Calculations on diffusion of Ta along the (101̄2)[12̄10] symmetric tilt GB in hcp Ru with RPBE (remark: the same calculation in r2SCAN missed its lab check) yield an activation energy Q for diffusion parallel to [12̄10], incl. any defect formation of 3.66 eV, an activation energy Q for diffusion parallel to [101̄1̄], incl. any defect formation of 4.19 eV, an activation energy in the easiest direction minus the bulk value of -1.08 eV and a Qgb,min − Q_bulk + E_seg of -1.56 eV. Calculations on monoclinic ZrO₂ of space group P21/c doped with Al at a 6.25% cation-site fraction and H at a 3.12% anion-site fraction (stress-free, Zr₃₀Al₂O₆₂H₂ SQS supercell, one configuration) with HSE06 on r2SCAN+rVV10 geometries (remark: not checked against measurements) yield a HOMO offset relative to the polar orthorhombic Pca2_1 phase, with levels aligned at the anions of 0.32 eV and a conduction-band offset relative to the polar Pca21 phase (anion-aligned) of -0.04 eV. Calculations on adatom–rest-atom Si(111)(2×2) dosed from the pristine state to 7.8 adsorbed HCl per nm² (periodic surface cell, 1.53 nm² in area) with rev-vdW-DF2//r2SCAN+rVV10 (remark: a rebuilt layer, which a real surface needn't reach; r2SCAN+rVV10 missed its lab check on level shifts) yield a change in vacuum level on surface modification, aligned to the potential in the slab interior of 0.67 eV. Calculations on As on N's site next to B on Ga's site in wurtzite GaN (P63mc) (charge 0, Cs symmetry, local vibrational mode: the 3rd highest of 5, in a phonon gap) with HSE06 at r2SCAN's lattice (remark: its lab check passed, but had no case like this) yield a harm. freq. of 448 1/cm. With RPBE//rev-vdW-DF2, we obtain for the dissociation of adsorbed MoOF₄ into adsorbed MoOF₃ and F on CO-precovered Mo(110) (10.7 CO per nm²) (slab area 1.12 × 10⁻¹⁴ cm² per cell) (remark: a ligand has nearly left the adsorbed molecule; the reactant is unbound in this method, so this means little) an activation barrier relative to the adsorbed reactant of 0.39 eV. Calculations on an O atom (bonded to 3 Ga; 3.48 Å from the defect) at interstitial H (charge -1; as a hydroxyl; nearest metals Ga at 2.5 Å, Ga at 2.5 Å, Ga at 2.8 Å, Ga at 2.9 Å and Ga at 3.1 Å) in am-Ga₂O₃ with r2SCAN meta-GGA (remark: such values missed their lab check; a learned potential made the glass; metals trap two of the electrons) yield an electric quadrupole coupling constant C_Q of the O-17 nucleus of 4.65 MHz and a ηQ of 0.51. With r2SCAN with semicore states, we obtain for a Ga atom (bonded to 5 O at 1.85 to 2.04 Å) in amorphous indium-gallium oxide (1:2 In:Ga) (non-defective cell, melt-quench realization 8) (remark: such values missed their lab check; a learned potential made the glass) a nuclear quadrupole coupling constant C_Q of ⁷¹Ga of -13.8 MHz. With HSE06 hybrid DFT, we obtain for an O vacancy with added N near the interface of Al2O3 on Ge(001) (0.4 Å into the amorphous Al2O3 from interface 1, the upper (001) face of Ge against Al2O3) (remark: one site in one model; this method missed its lab check) a defect level (0/-1) above EV of germanium of 0.16 eV. Calculations on Ru interstitial in a-La₂Hf₂O₇ (q = +1 e, Fermi level in mid-gap, arithmetic mean over the global-minimum sites of the cells) with PBEsol on r2SCAN geometries (remark: not checked against measurements; a learned potential made the glass; the glass settled further in some cells) yield a solution energy with respect to elemental bulk Ru of 2.88 eV and a solution energy relative to an isolated Ru atom of -4.89 eV. With RPBE, we obtain for B substituting for Si at the coincidence interface of tetragonal MoSi2(110) with N-terminated WC-type TaN(0001) (one solute atom per 0.71 nm², matched at 4:9 surface cells, rotated by 0.1°, TaN strained by 2.8% and 2.5%) (remark: the same calculation in r2SCAN missed its lab check; an idealized interface, with no sites tried inside the TaN; the fracture surfaces are metastable) a Δ(2γ_int) per solute atom in the Rice-Wang model, solute on the MoSi₂ fracture surface (negative = embrittling) of -0.22 eV. With HSE06 on r2SCAN geometries, we obtain for a Zn atom (bonded to 5 O; 2.81 Å from the defect) at an O vacancy holding two H (charge +2; as one H on metal and a hydroxyl; the missing O was bonded to 3 Ga; nearest metals Ga at 1.9 Å, Ga at 2.0 Å, Ga at 2.1 Å, Zn at 3.0 Å and Ga at 3.1 Å) in amorphous gallium-zinc oxide (5:1 Ga:Zn) (remark: such values missed their lab check; a learned potential made the glass) a zinc-67 quadrupolar coupling C_Q of -8.3 MHz. With PBEsol ΔSCF on r2SCAN geometries, we obtain for Y incorporated on the Al sublattice next to a N interstitial (Y(Al)–Nᵢ) in wurtzite aluminum nitride (charge -3, atom: N with 5 Al at 2.00 to 2.02 Å, 1 Y at 2.13 Å and 3 N at 2.28 to 2.39 Å, part of the defect) (remark: such values missed their lab check) a N 1s binding energy shift with respect to the pristine bulk of -3.28 eV.